DFT results

Formula, System, Method, Remark, Full width at half maximum of the emission band at 0 K for electron capture at charge 0 [eV], Full width at half maximum of the emission band at 0 K for hole capture at charge -1 [eV]
zinc blende BAs, "H in an interstitial position, total magnetic moment 1 μB for q = 0 and 0 μB for q = -1, metastable configuration at q = -1", DD-r2SCAN, such values missed their lab check, 0.11, 0.15